First-principles data

LDA run on monoclinic C6H14N4O6 (space group P21/c, #14), (100) biaxial strain, ε = +3% (remark: doubtful) finished: CBM effective mass = 7.43 mₑ
rigid-ion Morse (force field) run on monoclinic Ca2CoO3 (space group C2/m, #12) (remark: not the ground state) finished: G_VRH = 66.08 GPa, isotropic Young's modulus in the Voigt–Reuss–Hill (VRH) scheme = 168.6 GPa, highest Gamma-point phonon wavenumber of the calculated cell = 633.8 cm⁻¹, ν_H = 0.275, aggregate compressional wave velocity V_P = 7.136 km/s, polycrystalline shear wave velocity = 3.973 km/s
r2SCAN run on KGaSnS4 (space group I-4) finished: a-axis length = 6.772 angstrom, c = 8.667 angstrom, density ρ = 2.973 g/cm^3, mean nearest-neighbour distance = 2.426 angstrom; vs observed: KGaSnS4 (cubic, Pa-3): density 3.19 g/cm³ (X-ray density)
HSE06+BSE run on orthorhombic InWN3 (space group Pmc21, #26), (001) biaxial strain, ε = +1% finished: median of the optical transition energies = 4.490 eV